First-principles data

With HSE, we obtain for Na2ZrOsO6 (Fm-3m) a calculated band gap of 0.00 eV.